DFT results

PBEsol gives GaIn7As6Sb2 (Pm) a calculated gap between filled and empty levels of 0.000 eV.

HSE06 predicts that a neutral germanium antisite on the silicon site (3-fold site) in Si8C7Ge (F-43m) (64-atom cell) has a calculated gap between filled and empty levels of 0.133 eV.

HSE06 gives lanthanum-site molybdenum (site 1 of 2) in cubic La2O3 (1 in 16) a calculated gap between filled and empty levels of 2.373 eV, a net spin moment of the cell of 3 μB and a largest spin moment on one atom of 2.091 μB.

PBEsol predicts that Ag2SrSiTe4 (I222) has a calculated gap between filled and empty levels of 0.000 eV.

PBEsol predicts that neutral fluorine at an interstitial site in GaNaGeO4 (I-4) (35-atom cell) has a calculated gap between filled and empty levels of 0.605 eV.

LDA gives nitrogen-site germanium (site 3 of 3) in Y2C3N6 (C2/m) (1 in 18) a calculated gap between filled and empty levels of 0.337 eV.

HSE06+D3(BJ) predicts that phosphorus-site germanium (site 2 of 5) in SbP5 (Cm) (1 in 30) has a calculated gap between filled and empty levels of 0.000 eV.

r2SCAN predicts that a substitutional cadmium impurity (site 1 of 2) in Hg (P63/mmc) (25% Cd) has a calculated gap between filled and empty levels of 0.000 eV.

B1WC predicts that W substituting for Sc in ScCo (Pm-3m) (1 in 16) (remark: doubtful: the moment doesn't fit the electron count, so bands are partly filled on this k-mesh) has a calculated gap between filled and empty levels of 0.000 eV, a net spin moment of the cell of 4.5 μB and a largest spin moment on one atom of 1.154 μB.

HISS gives a neutral vacancy on the oxygen sublattice (site 2 of 2) in α-CuP2O4H4 (44-atom cell) a calculated gap between filled and empty levels of 3.935 eV, a net spin moment of the cell of 4 μB and a largest spin moment on one atom of 0.821 μB.

vdW-DF3-opt2 predicts that beryllium-site zinc in SnAg2BeSe4 (I-42m) (1 in 4) has a calculated gap between filled and empty levels of 0.000 eV.

HISS+SOC gives Cr substituting for Fe (site 2 of 2) in FeSi2 (Cmce) (1 in 8) a calculated gap between filled and empty levels of 1.380 eV.